First-principles data

| Formula | Space group | Case | Theory | Remark | Result |
|---|---|---|---|---|---|
| (110) α-CsCl surface | - | 5.8 Å thick film | TPSS | doubtful: it includes the strain energy of another functional's geometry | surface formation energy 0.10 J m⁻² |
| Al4P3As | R3m | - | DFT (PBE) | - | cell parameter a 3.936 Å; lattice parameter c 38.57 Å |
| cubic Cr2SrBaO6 | #225 | W at the Cr position, 1 of 8 replaced | DFT (PBEsol) | - | cell parameter a 7.744 Å; average distance from the dopant site to its 6 nearest neighbors 1.921 Å; relative change in mean atomic volume 2.498 % |
| tetragonal AlGa6InN8 | #111 | neutral Ga-site vacancy (site 1 of 3), 32-atom cell, μ_i = μ_i(pure element) | DFT (PBE) | - | defect formation energy 6.79 eV |